{"compound": "amorphous InGaZnO_x (In/Ga/Zn molar ratio 1/4/1)", "system": "O atom (neighbours Ga at 1.91 Å (which has 4 O), Ga at 2.16 Å (5 O), In at 2.21 Å (5 O), In at 2.23 Å (6 O); 3.27 Å from the defect) at an O vacancy (charge +1; the missing O was bonded to 1 In, 2 Ga and 1 Zn; nearest metals In at 2.1 Å, Ga at 2.4 Å, Zn at 2.6 Å, Ga at 2.8 Å and Zn at 3.2 Å)", "method": "LAK on r2SCAN geometries", "remark": "not checked against measurements; a learned potential made the glass; this form is never the stable one in HSE06", "¹⁷O a_iso [MHz]": -95.0, "¹⁷O hyperfine tensor eigenvalue closest to zero [MHz]": -77.0, "oxygen-17 principal hyperfine parameter A of intermediate magnitude [MHz]": -77.0, "largest-magnitude ¹⁷O A-tensor principal component [MHz]": -132}
{"compound": "gas-phase reaction BMe2(OiPr) → BMe(OiPr) + Me", "method": "PBE0-D3(BJ)", "remark": "not checked against measurements", "bond dissociation enthalpy at 298 K [kJ/mol]": 414.7, "entropy of reaction at 298 K and 1 bar [J/(mol K)]": 165}
{"compound": "α-cristobalite SiO2(101) with 4.9 single Si-OH groups per nm²", "system": "reaction O-AlCl2* + H2O → O-AlCl(OH)* + HCl (co-reactant's ligand exchange; following O-H* + AlCl3 → O-AlCl2* + HCl; the grafted Al is bonded to one O and one OH of the surface), periodic surface cell, 1.63 nm²", "method": "ωB97M-V//r2SCAN+rVV10", "remark": "not checked against measurements", "ΔE_ads before reaction (negative if bound) [eV]": -0.89, "reaction energy from separated reactants to separated products [eV]": 0.23, "reaction energy for the lowest-energy site found, between separated reactants and separated products [eV]": 0.13, "reaction energy from separated reactants to adsorbed products, before desorption [eV]": -0.13, "energy cost of desorbing the gaseous product from the surface [eV]": 0.35}
{"compound": "HfO2", "space_group": "No. 29", "system": "missing Hf atom (v_Hf), overall spin moment 1 μB when the defect charge is -3, 0 μB when it is -4, metastable arrangement when it is -4", "method": "DD-r2SCAN", "remark": "one charge is never the lowest (negative U); such values missed their lab check", "vertical emission energy for radiative electron capture at charge state -3 [eV]": 2.77, "vertical photoionisation energy for electron release from charge state -4 [eV]": 6.05, "vertical emission energy for recombination of a valence band hole with the defect in charge state -4 [eV]": 0.83, "Franck-Condon photoionization energy for hole release from charge -3 [eV]": 4.10}
{"compound": "trilayer MoSe2–WSe2–MoSe2 stacked AbA–BcB–AbA from the bottom up", "system": "stacking notation starts at the bottom, capitals mark anions, common in-plane lattice imposed on the layers", "method": "HSE06-D3(BJ) on r2SCAN+rVV10 geometries", "remark": "not checked against measurements", "electrostatic potential difference (vacuum above minus vacuum below) [mV]": 0.0, "P_2D (out of plane, positive upward) [pC/m]": 0.000}
{"compound": "Al(111) surface carrying 3.6 adsorbed fluorine atoms per nm², with no termination before adsorption", "system": "removal of one surface atom as AlF3(g), 0.83 nm^2 surface supercell", "method": "rev-vdW-DF2//r2SCAN+rVV10", "remark": "not checked against measurements; a rebuilt layer, which a real surface needn't reach; an upper bound", "E_removal (easiest site found, any ligands from the surface) [eV]": 1.34}
{"compound": "the reaction Mo(CO)* → Mo* + CO* on Si-terminated tetragonal MoSi2(112)", "method": "RPBE//rev-vdW-DF2", "remark": "this method puts whole depositions too far uphill", "reaction energy with each species adsorbed separately [eV]": 1.33}
{"compound": "AlHI(a) → AlH(a) + I(a) on the Cu(111) facet", "method": "rev-vdW-DF2", "remark": "this method puts whole depositions too far uphill; an adsorbate has partly split", "reaction energy with each species adsorbed separately [eV]": -0.03}